Calculated properties

* Ba2CaWN4 (Pmmn): DFT (r2SCAN) NN W–N separation 1.87 Å, NN Ca–N separation 2.30 Å, NN Ba–N separation 2.68 Å
* Ba8Ni2Rh (C2/m): r2SCAN+rVV10 closest Ni–Ni contact distance 2.28 Å, NN Ba–Rh separation 2.98 Å, NN Ba–Ni separation 3.00 Å
* Cu3OF5 (Pc): DFT (r2SCAN) NN Cu–O separation 1.83 Å, NN Cu–F separation 1.89 Å
* LaCu2Al2 (I4/mmm): DFT (r2SCAN) NN Cu–Al separation 2.52 Å, NN La–Cu separation 3.20 Å